Simulation summary

Formula & Symmetry & System & Method & Remark & Result \\
\hline
RuTiCN & P63mc & on the lattice of RuCrCN & DFT-r2SCAN & - & ⟨d_NN⟩ 1.977 Å; ⟨d_NN⟩ (Ti site, 6-fold coordination) 2.069 Å \\
SnGe & Pm & +2.25% shear strain between [010] and [001] & DFT-PBEsol & - & ⟨d_NN⟩ 2.603 Å; shortest Ge–X distance (X in the first shell) 2.479 Å; distance from Ge to its farthest first-shell neighbor 2.668 Å \\
TaSnS2Se2 & C2/m & on the lattice of TaPtS2Se2 & PBE+D3(BJ) & - & ⟨d_NN⟩ 2.513 Å; ⟨d_NN⟩ (Sn site, 6-fold coordination) 2.631 Å \\
HoAs & Fm-3m & +3% biaxial strain in the (110) plane, other dimensions held & DFT-PBEsol & not the ground state & ⟨d_NN⟩ 2.906 Å; shortest Ho–X distance (X in the first shell) 2.906 Å; distance from Ho to its farthest first-shell neighbor 2.949 Å \\
Hf2PtSnS8 & - & isolated sheet & DFT-PBEsol & - & ⟨d_NN⟩ 2.482 Å; out-of-plane distance between the outermost atoms 3.014 Å; lattice constant a 3.586 Å; lattice parameter b 12.10 Å; ⟨d_NN⟩ (Pt site, 6-fold coordination) 2.421 Å \\
Al2PAs & R3m & +1.5% biaxial strain in the (0001) plane, other dimensions held & DFT-PBE & - & ⟨d_NN⟩ 2.430 Å; shortest As–X distance (X in the first shell) 2.479 Å; distance from As to its farthest first-shell neighbor 2.491 Å \\
Co & Fm-3m & +1.5% uniaxial strain along [111], other dimensions held & DFT-PBE & - & ⟨d_NN⟩ 2.491 Å; shortest Co–X distance (X in the first shell) 2.491 Å; distance from Co to its farthest first-shell neighbor 2.516 Å \\
Na5Cl3I2 & C2/m & +1% biaxial strain in the (001) plane, other dimensions held & DFT-PBE & - & ⟨d_NN⟩ 2.905 Å; shortest Na–X distance (X in the first shell) 2.789 Å; distance from Na to its farthest first-shell neighbor 3.289 Å \\